DFT results

formula  symmetry  system  functional  result
calcite-type aluminum orthoborate(10-14)  -  outermost layer O, subsurface AlBO  r2SCAN  vertical relaxation of surface oxygen (negative towards the centre of the slab) -0.01 Å
D019 MoIr3(0001)  -  outermost layer MoIr3, subsurface MoIr3  r2SCAN  vertical relaxation of surface molybdenum (negative towards the centre of the slab) -0.08 Å; vertical relaxation of surface iridium (negative towards the centre of the slab) -0.05 Å
ZrP2S8(001)  P-4n2  outermost layer S, subsurface half a plane of S, P and S  r2SCAN+rVV10  vertical relaxation of surface sulfur (negative towards the centre of the slab) 0.12 Å
ZrMnSi(100)  Pnma  outermost layer Zr, subsurface Mn  r2SCAN  vertical relaxation of surface zirconium (negative towards the centre of the slab) -0.23 Å
Y2Co3Si5(12-1)  C2/c  outermost layer Y2Co3Si5, subsurface Y2Co3Si5  r2SCAN  vertical relaxation of surface yttrium (negative towards the centre of the slab) -0.03 Å
barium hexafluorosilicate(01-12)  R-3m  outermost layer half a plane of F, subsurface 2 F and BaSi  r2SCAN  vertical relaxation of surface fluorine (negative towards the centre of the slab) -0.04 Å
Ba3Al2Se6(010)  C2/c  outermost layer Ba, subsurface 2 Se  r2SCAN+rVV10  vertical relaxation of surface barium (negative towards the centre of the slab) -0.48 Å
fluorite europium(II) fluoride(111)  -  outermost layer F, subsurface Eu  r2SCAN  vertical relaxation of surface fluorine (negative towards the centre of the slab) -0.08 Å
M'-yttrium tantalate(11-1)  -  outermost layer O, subsurface 2 O  r2SCAN  vertical relaxation of surface oxygen (negative towards the centre of the slab) 0.09 Å
AgPdRhO4  Imma  (110) surface, ending in half a plane of Ag over 2 O  r2SCAN  vertical relaxation of surface silver (negative towards the centre of the slab) -0.59 Å
niobium indium carbide MAX phase(10-11)  P63/mmc  outermost layer half a plane of C, subsurface In  r2SCAN  vertical relaxation of surface carbon (negative towards the centre of the slab) -0.27 Å
matlockite-type barium fluorochloride(100)  P4/nmm  outermost layer BaClF, subsurface BaClF  r2SCAN  vertical relaxation of surface barium (negative towards the centre of the slab) -0.20 Å; vertical relaxation of surface chlorine (negative towards the centre of the slab) -0.02 Å; vertical relaxation of surface fluorine (negative towards the centre of the slab) 0.01 Å
La6NiGa2(10-10)  P-62m  outermost layer La, subsurface Ga  r2SCAN  vertical relaxation of surface lanthanum (negative towards the centre of the slab) 0.08 Å
cristobalite-like germanium diselenide(101)  I-42d  outermost layer half a plane of Se, subsurface Se and Ge  r2SCAN+rVV10  vertical relaxation of surface selenium (negative towards the centre of the slab) 0.07 Å
SrCaMgSbP(130)  Cmc21  outermost layer Ca, subsurface Mg  r2SCAN+rVV10  vertical relaxation of surface calcium (negative towards the centre of the slab) -0.16 Å
tin dioxide(010)  Pbcn  outermost layer 2 O, subsurface 2 Sn  r2SCAN  vertical relaxation of surface oxygen (negative towards the centre of the slab) 0.09 Å
C6H12Ga4O18P6(011)  P-1  outermost layer half a plane of O, subsurface O, P, H, GaHO, half a plane of O and C  r2SCAN+rVV10  vertical relaxation of surface oxygen (negative towards the centre of the slab) 0.03 Å
C14 MoBe2(10-10)  P63/mmc  outermost layer half a plane of Be, subsurface 2 Be and Mo2Be  r2SCAN  vertical relaxation of surface beryllium (negative towards the centre of the slab) -0.17 Å
Tutton salt Rb2Ni(SeO4)2·6H2O(100)  -  outermost layer O, subsurface O and RbH3  r2SCAN+U  vertical relaxation of surface oxygen (negative towards the centre of the slab) -0.11 Å
AgBSe2(001)  P-1  outermost layer Se, subsurface Se and B  r2SCAN+rVV10  vertical relaxation of surface selenium (negative towards the centre of the slab) 0.03 Å
CaMn2P2(10-11)  P-3m1  outermost layer Mn, subsurface P  r2SCAN  vertical relaxation of surface manganese (negative towards the centre of the slab) -0.27 Å
α-Ta5Si3  I4/mcm  (001) surface, ending in half a plane of Si over 2 Ta  r2SCAN  vertical relaxation of surface silicon (negative towards the centre of the slab) -0.23 Å
SrAg2Si2(112)  I4/mmm  outermost layer Si, subsurface SrAg2  r2SCAN  vertical relaxation of surface silicon (negative towards the centre of the slab) 0.04 Å
magnesium hexafluorotitanate(01-12)  R-3  outermost layer F, subsurface 2 F  r2SCAN  vertical relaxation of surface fluorine (negative towards the centre of the slab) 0.07 Å